Calculations on BiYLi2Te4 (space group #10) with r²SCAN yield a volume of 29.5 Å³/atom. With MACE-MPA-0+D3(BJ) (machine-learned potential), we obtain for TiZr2Se3S3 (space group P1) (on the lattice of HfZr2Se3S3) a lowest optical phonon at the zone centre (negative if imaginary) of 55.15 cm⁻¹.